Computed values

Sc4CSn2 (I4/mmm), N substituting for C, 1 in 5; vdW-DF2 (remark: doubtful: it includes the strain energy of another functional's geometry); energy of substitution: -1.8 eV
Zr2WTiTe8 (No. 12); HSE06 hybrid DFT (remark: doubtful: it includes the strain energy of another functional's geometry); E_f: -0.7 eV/atom